Calculated properties

Calculations on rhombohedral Hf-Nb-Pt compound Hf₂Nb₃Pt (R3̄m, No. 166) with DFT (PBEsol) yield an E_f of -0.35 eV atom⁻¹.
Calculations on orthorhombic Y-Rh-Au-In compound YRhAuIn (Pmmm, No. 47) with hybrid DFT (HSE06) yield an E_f of -0.69 eV atom⁻¹.
With PET-OMat-S (machine-learned potential), we obtain for hexagonal Y₂NS (P6₃/mmc, No. 194) an E_f of -1.89 eV atom⁻¹.
Calculations on trigonal ZrHfNbN₃ (zirconium hafnium niobium nitride) (P3m1, No. 156) with revTPSS (remark: doubtful: it includes the strain energy of another functional's geometry) yield an E_f of -1.57 eV atom⁻¹.
Calculations on monoclinic ordered Ba₀.₅Sr₀.₅Pb₂As₂ (P2/m, No. 10) with DFT (LDA) yield an E_f of -0.55 eV atom⁻¹.
With rVV10, we obtain for trigonal TaWCSe₂ (P3m1, No. 156) an E_f of -0.43 eV atom⁻¹.
Calculations on trigonal Sc-Ni-Ga compound Sc₂NiGa₃ (P3m1, No. 156) with DFT (LDA) (remark: doubtful: it includes the strain energy of another functional's geometry) yield an E_f of -0.66 eV atom⁻¹.
With LAK, we obtain for tetragonal BaRuRhP₂ (barium ruthenium rhodium phosphide) (I4̄m2, No. 119) an E_f of -1.09 eV atom⁻¹.
With MACE-MPA-0 (machine-learned potential), we obtain for SrInGaSe4 (I222) an E_f of -1.01 eV atom⁻¹.
With WC, we obtain for monoclinic LuAlNb₂O₈ (lutetium aluminum niobium oxide) (Cm, No. 8) (remark: doubtful: it includes the strain energy of another functional's geometry) an E_f of -3.08 eV atom⁻¹.
With DFT (LDA), we obtain for monoclinic ordered Mg₀.₇₅Cd₀.₂₅O (C2/m, No. 12) an E_f of -2.38 eV atom⁻¹.
With DFT (PBEsol), we obtain for rhombohedral RhSc₂AlS₆ (rhodium scandium aluminum sulfide) (R3̄, No. 148) an E_f of -1.31 eV atom⁻¹.
With SCAN, we obtain for cubic ordered Hf₀.₅Ti₀.₅W₂ (F4̄3m, No. 216) (remark: doubtful: it includes the strain energy of another functional's geometry) an E_f of -0.08 eV atom⁻¹.
Calculations on hexagonal Ca₄Nb₂O₉ (calcium niobium oxide) (P6₃/m, No. 176) with DFT (LDA) (remark: doubtful: it includes the strain energy of another functional's geometry) yield an E_f of -3.33 eV atom⁻¹.
With r2SCAN+SOC, we obtain for SrAl2PtPb (I4mm) an E_f of -0.73 eV atom⁻¹.
Calculations on Ag2TeBr6 (R-3) with DFT (r2SCAN) (remark: doubtful: it includes the strain energy of another functional's geometry) yield an E_f of -0.56 eV atom⁻¹.
Calculations on rhombohedral CdAl₄As₄S (R3m, No. 160) with DFT (PBEsol) yield an E_f of -0.49 eV atom⁻¹.
Calculations on VWAl (I4mm) with hybrid DFT (HSE06) (remark: doubtful: it includes the strain energy of another functional's geometry) yield an E_f of -0.19 eV atom⁻¹.
Calculations on orthorhombic In₃Ga₂AlAs₆ (indium gallium aluminum arsenide) (Pmm2, No. 25) with rVV10 (remark: doubtful: it includes the strain energy of another functional's geometry) yield an E_f of -0.25 eV atom⁻¹.
With MS0, we obtain for rhombohedral La-Ag-In compound LaAgIn₂ (R3m, No. 160) an E_f of -0.42 eV atom⁻¹.
With DFT (LDA), we obtain for tetragonal Sc-Pd-Cu compound ScPd₂Cu (P4/mmm, No. 123) an E_f of -0.75 eV atom⁻¹.
Calculations on Mg5Se2Te3 (I-4m2) with PBEsol+D3(BJ) yield an E_f of -0.91 eV atom⁻¹.
With MACE-MPA-0 (machine-learned potential), we obtain for Sr2Ca (I4/mmm) an E_f of 0.01 eV atom⁻¹.
Calculations on LiCuIn2Te3Se (Cm) with PET-OMat-S (machine-learned potential) yield an E_f of -0.50 eV atom⁻¹.
With PET-OMat-S (machine-learned potential), we obtain for rhombohedral Cd₃BeSe₄ (cadmium beryllium selenide) (R3m, No. 160) an E_f of -0.58 eV atom⁻¹.
With DFT (PBEsol), we obtain for rhombohedral ordered Sn₀.₁Ge₀.₂Si₀.₇ (R3m, No. 160) an E_f of 0.06 eV atom⁻¹.
With DFT (PBEsol), we obtain for monoclinic V-Ir-Ni compound VIr₂Ni₂ (C2/m, No. 12) an E_f of -0.25 eV atom⁻¹.
With PET-OMAD-S (machine-learned potential), we obtain for rhombohedral Be₃Cd₂Zn₂Se₇ (beryllium cadmium zinc selenide) (R3m, No. 160) an E_f of -0.62 eV atom⁻¹.
With mBEEF, we obtain for tetragonal In₄NPAs₂ (P4̄2m, No. 111) an E_f of -0.11 eV atom⁻¹.
With DFT (r2SCAN), we obtain for monoclinic Nb-Co-Ir compound Nb₄Co₃Ir₅ (P2/m, No. 10) (remark: doubtful) an E_f of -0.31 eV atom⁻¹.
With DFT (LDA), we obtain for PbZnTe2 (P3m1) an E_f of -0.17 eV atom⁻¹.
With vdW-DF2, we obtain for tetragonal MgAg₂GeS₄ (I4̄2m, No. 121) an E_f of -0.72 eV atom⁻¹.